Simulation summary

crystal, space group, case, functional, remark, result
orthorhombic Ge2 Nb1 Si4 Ta2, C222, -, GGA-PBEsol, -, volume 15 A^3/atom
rhombohedral Au1 Ba1 Ge2, R-3m, -, GGA-PBEsol, -, lowest optical phonon frequency at Γ (imaginary shown as negative) 78.76 cm-1; phonon-induced electrical resistivity parallel to the basal plane at 300 K 24.57 μΩ-cm; phonon contribution to the c-axis resistivity at 300 K 32.20 μΩ-cm; electron-phonon coupling strength λ 0.406; electronic MFP λ_e (T = 300 K) 8.146 nm
monoclinic Br2 Cl1 Cs2 Hg2 I3, Pm, -, r²SCAN, doubtful: the cell and its end members may not have kept one structure, energy relative to the composition-weighted average of CsHgBrI2 and CsHgBrCl2 in their P21/m forms 5.833 meV/atom
SrB2C2, P4/mbm, -, GGA-PBEsol, -, lowest optical phonon frequency at Γ (imaginary shown as negative) 126.0 cm-1
Li2Al2SeTe3, C2, -, GGA-PBEsol, -, static k value 8
B2 ruthenium monoaluminide, -, -4.5% [111] uniaxial strain, rev-vdW-DF2, -, lowest optical phonon frequency at Γ (imaginary shown as negative) 293.0 cm-1
rhombohedral Cd2 S2 Se3 Zn3, R3m, -, DFT-LDA, -, calculated minimum direct energy gap 0.768 eV
monoclinic As1 Cd2 P2 Pb2 Sb1, C2, -, r²SCAN, -, volume 30 A^3/atom
orthorhombic As2 Rb2 Sn1, Ibam, -, optB88-vdW, -, formation energy per atom -0.5 eV per atom
Ca2Al3GaTe8, Pm, -, r²SCAN, -, cell length a 6.682 Å; b-axis length 11.54 Å; lattice parameter c 6.687 Å; density 4.619 g/cc; mean nearest-neighbor separation 2.737 Å; conventional unit cell angle β 119.3 °
CdSbP, I212121, -, r²SCAN, -, formation energy per atom -0.1 eV per atom
monoclinic Al2 Ga1 N2 P1, Cm, "(100) biaxial strain, ε = -1.2%", r²SCAN, without LO-TO splitting, top zone-centre optical mode 699 cm-1
tetragonal N4 Pt1 Si4 Zn1, P42/mcm, -, r²SCAN, -, volume 29 A^3/atom
rhombohedral Ca3 Lu4 O9, R32, -, HSE, -, volume 15 A^3/atom
cubic Co1 Ga1 Os1 Ti1, F-43m, -, SevenNet-0 (machine-learned potential), -, volume 14 A^3/atom
trigonal ordered ZnSe0.625Te0.375, P3m1, -, r²SCAN, -, lowest optical phonon frequency at Γ (imaginary shown as negative) 23.04 cm-1; average lattice thermal conductivity at 300 K 9.369 W m⁻¹ K⁻¹; in-plane (⊥ c) lattice thermal conductivity at 300 K 10.42 W m⁻¹ K⁻¹; phonon thermal conductivity along the c-axis at 300 K 7.265 W m⁻¹ K⁻¹; average lattice thermal conductivity of the isotopically pure crystal at 300 K 9.786 W m⁻¹ K⁻¹